[r2SCAN meta-GGA] low-density amorphous InGaZnO₄ (4.75 g/cm³), 24 In atoms, defect-free, quenched sample 1 (remark: such values missed their lab check, which had only other elements; a learned potential made the glass): absolute indium-115 quadrupolar coupling C_Q averaged over all indium atoms = 266 MHz, ⟨abs(C_Q)⟩ of ¹¹⁵In over the 18 sites with 5 In–O bonds each = 267 MHz, ⟨abs(C_Q)⟩ of ¹¹⁵In over the 4 sites with 6 In–O bonds each = 237 MHz